Computed values

bare W(110), WF6 adsorbed on a full inhibitor layer of butanethiol (bound by BuSH → C4H9S* + ½ H2; 6.1 per nm²), less one molecule per cell,, 1.48 nm² cell by r²SCAN+rVV10 (remark: the inhibitors move aside, over an unknown barrier; the reference layer relaxed to a lower form) → minimum F(molecule)–W(surface) distance 2.07 Å, smallest adsorbate–substrate W–W separation 2.83 Å, height of the precursor's W relative to the undisturbed layer's topmost non-H atom -4.7 Å, net Bader charge of the adsorbed molecule -1.88 e